First-principles data

formula & space group & case & theory & result \\
\hline
AlPd2 & I4/mcm & - & r2SCAN & volume 14.8 Å³/atom \\
CdCu2SiSe3Te & Cm & - & MACE-MPA-0 (machine-learned potential) & lowest optical phonon at the zone centre (negative if imaginary) 45.10 cm⁻¹ \\
Al7P5As2 & I-4m2 & - & MACE-MPA-0+D3(BJ) (machine-learned potential) & lowest optical phonon at the zone centre (negative if imaginary) 70.55 cm⁻¹ \\
Ag2MgSiTe4 & I-42m & -1% axial strain in the [110] direction & M08-SO & theoretical smallest direct gap 2.989 eV \\